Crystal  Space group  Case  Functional  Energy of substitution [eV]
Mg3BN3  P4/mmm  Re substituting for Mg (4-fold site), 1 in 24  SevenNet-l3i5 (machine-learned potential)  2.93